Calculated properties

## Mo [Im-3m], at 12 GPa
PBE results
density of states within about 0.2 eV of the Fermi level: 0.617 states/eV per atom
mean Fermi velocity: 8.153 10⁵ m/s

## ScVAs2Br2 [Pm], +1.5% uniaxial strain along [010]
PBE+D3(BJ) results
lattice constant a: 6.078 Å
lattice constant b: 3.604 Å
lattice constant c: 6.292 Å
density: 4.887 g/cm³
mean distance to the nearest neighbour: 2.508 Å
shortest distance from Sc to its first shell of neighbours: 2.671 Å

## Se2 Zr1, 2D sheet
HSEsol results
ionization potential: 6.05 eV

## GaLu3O6 [Cm]
PBE results
remark: without LO-TO splitting
top optical phonon: 666 cm⁻¹

## Au1 Cu1 Sn8 [C222, no. 21]
PBEsol results
remark: doubtful: the k-mesh, or the interpolation on it, may be too coarse
volume: 24.1 Å³ per atom

## Ca2 O6 Sn1 Ti1 [I4/m, no. 87], same cell size and shape as Sr2TiSnO6
PBEsol results
mean distance to the nearest neighbour: 2.087 Å
mean distance from the Ca site to its 12 nearest neighbours: 2.822 Å

## zinc-blende SiGe [F-43m, no. 216]
HSE06 results
calculated smallest direct gap: 2.623 eV

## Ag7 As4 Mn1 [P-42m, no. 111], at 1 GPa
r²SCAN results
density of states within about 0.4 eV of the Fermi level: 0.333 states/eV per atom
spin polarisation near the Fermi level: 11.07 %
largest spin moment on one atom: 3.621 μB